{"compound": "NbSi2", "space_group": "P6_222", "system": "H in an interstitial position paired with a missing Nb atom", "method": "LAK + defect scattering theory", "remark": "not checked against measurements", "direction-averaged residual resistivity per atomic percent in the dilute limit [μΩ cm per at.%]": 70.5}
{"compound": "CoSi2", "space_group": "Fm-3m", "system": "Hf on Si's site near Si on Co's site", "method": "LAK + defect scattering theory", "remark": "not checked against measurements", "dρ_0/dc (c → 0) [μΩ cm per at.%]": 16.2}
{"compound": "Al5Mo", "space_group": "R-3c", "system": "rearranged defect that began as C on Al's site, begun on the 12c Al site", "method": "LAK + defect scattering theory", "remark": "not checked against measurements; a host atom left its site as it relaxed; another form has nearly the same energy", "direction-averaged residual resistivity per atomic percent in the dilute limit [μΩ cm per at.%]": 53.6}
{"compound": "Al2Ti", "space_group": "Cmmm", "system": "reconfigured defect derived from C substituting for Al, begun on the 2b Al site, with the a axis shorter than b", "method": "RPBE + defect scattering theory", "remark": "not checked against measurements; a host atom left its site as it relaxed", "direction-averaged residual resistivity per atomic percent in the dilute limit [μΩ cm per at.%]": 69.7}
{"compound": "Ni2Al3", "space_group": "P-3m1", "system": "F at a vacancy of Ni near Ni on Al's site, replacing one 2d Al atom", "method": "r2SCAN + defect scattering theory", "remark": "not checked against measurements; another form has nearly the same energy", "direction-averaged residual resistivity per atomic percent in the dilute limit [μΩ cm per at.%]": 37.7, "dilute-limit defect resistivity per at.% for current along a [μΩ cm per at.%]": 29.1, "dilute-limit defect resistivity per at.% for current along c [μΩ cm per at.%]": 54.9}
{"compound": "Al3Sc", "space_group": "Pm-3m", "system": "C in an interstitial position paired with a missing Sc atom", "method": "r2SCAN + defect scattering theory", "remark": "not checked against measurements; probably only metastable against splitting into two defects", "dρ_0/dc (c → 0) [μΩ cm per at.%]": 21.4}
{"compound": "Ni5Al3", "space_group": "Cmmm", "system": "single additional Al atom, having taken the site of one Ni, which it pushed off, with the a axis shorter than b", "method": "RPBE + defect scattering theory", "remark": "not checked against measurements; less reliable, as a host atom has left its site; may depend on the cell's size", "direction-averaged residual resistivity per atomic percent in the dilute limit [μΩ cm per at.%]": 46.9}
{"compound": "Al3Li", "space_group": "Pm-3m", "system": "O in an interstitial position paired with a missing Li atom", "method": "r2SCAN + defect scattering theory", "remark": "not checked against measurements; probably only metastable against splitting into two defects", "dρ_0/dc (c → 0) [μΩ cm per at.%]": 7.58}